Formula; Symmetry; Functional; Remark; Alloy formation enthalpy from the Pnma parent compounds BaInP and BaInAs [meV per atom]
orthorhombic As1 Ba2 In2 P1; Pmn2_1; LDA; doubtful: it includes the strain energy of another functional's geometry; 1.683
monoclinic As3 Ba4 In4 P1; Pm; HSE06; doubtful: it includes the strain energy of another functional's geometry; 1.377